[WC] HfO5Sc2 (Cmc2_1), -3.6% axial strain in the [100] direction (remark: doubtful): m_e* = 1.59 m₀
[PBE] Mg4O5Zn (C2/m): m_e* = 0.32 m₀
[r2SCAN] wurtzite AlAs (P6_3mc), using the GaAs cell parameters: m_e* = 0.31 m₀ [measured: unstrained AlAs (F-43m): electron mass = 0.35 m_e (density-of-states, approximate)]
[r2SCAN] Ga5AlN6 (R3), -2.4% biaxial strain in the (0001) plane, other dimensions held: m_e* = 0.23 m₀
[LDA] orthorhombic GeS (Pnma), +2% uniaxial strain along [001]: m_e* = 0.19 m₀
[LDA] Cd4HgMg3Se8 (Pm), biaxial ε_∥ = +1%, (010) plane: m_e* = 0.09 m₀
[rev-vdW-DF2] GeSe2Sn (Pmc2_1), +1% axial strain in the [100] direction (remark: doubtful: the k-points may have missed a band edge, or a crossing of bands): m_e* = 0.22 m₀
[r²SCAN+D3(BJ)] HfS8Sn3 (C2/m), biaxial ε_∥ = +0.5%, (100) plane: m_e* = 0.48 m₀
[PBEsol] Ge2N4Si (Imma), +5.4% [001]/[100] shear strain: m_e* = 0.33 m₀
[r2SCAN] La4Y2O9 (C2/m), -1.5% biaxial strain in the (100) plane: m_e* = 1.24 m₀
[rev-vdW-DF2] SiWO5 (Pm), +0.5% biaxial strain in the (001) plane (remark: doubtful): m_e* = 2.28 m₀
[r2SCAN] elpasolite (AlF6K2Na), biaxial ε_∥ = -1%, (111) plane: m_e* = 0.54 m₀
[MS2] SSe5Sn2Ti (P3m1): m_e* = 0.72 m₀
[PBE] CsCaF3 (Pm-3m), on the lattice of CsPbF3: m_e* = 0.48 m₀
[SCAN] Al2BaO6Zr (P4/mmm): m_e* = 0.67 m₀
[PBE] Al4B3P7 (Cm), biaxial ε_∥ = +0.5%, (001) plane (remark: doubtful): m_e* = 0.34 m₀